DFT-PBEsol run on Pb3 S2 Se2 Sn1 (Cmmm), P = 4 GPa finished: average volume per atom = 24.9 Å³ per atom
OFR2 run on C4 Mo1 Si2 W1 (P3m1), +2% uniaxial deformation along [0001] finished: average volume per atom = 11.6 Å³ per atom